Simulation summary

1. CrP (space group P63/mmc), started as wurtzite: DFT (PBEsol) net magnetization 0.6 μ_B/atom
2. MnCo2Fe (space group P4mm): DFT (PBE) (remark: doubtful) net magnetization 0.7 μ_B/atom
3. half-Heusler NiTiSi, using the VNiSi cell parameters: DFT (r2SCAN) net magnetization 0.0 μ_B/atom
4. Mn3Pd2O8 (space group R-3m): DFT (r2SCAN) net magnetization 0.0 μ_B/atom
5. CrGeTe3 (chromium germanium telluride), two-dimensional (2D) nanosheet, strained -1.2% along both in-plane axes: DFT (PBEsol) net magnetization 0.6 μ_B/atom
6. Zr3MnO8 (space group Fmm2): DFT (r2SCAN) net magnetization 0.0 μ_B/atom
7. MnS (manganese sulfide) (space group P6_3/mmc): hybrid DFT (HSE06) net magnetization 0.0 μ_B/atom
8. Cs2MnF6 (space group Fm-3m), on the lattice of Rb2MnF6: PBE0 net magnetization 0.3 μ_B/atom